triclinic NbIrTi₆Sr₁₆O₃₂ (P-1) was studied in r²SCAN, where its valence-band DOS effective mass equals 8.46 m0, its splitting between the top two valence bands at the VBM equals 0.07 eV, its minimum splitting between the top two valence bands near the VBM equals 0.04 eV and its absolute VBM offset between spin channels equals 0.00 eV.